Compound, Symmetry, Functional, Total magnetic moment per atom [μ_B/atom]
GaSc3O6, No. 148, HSE06, 0.00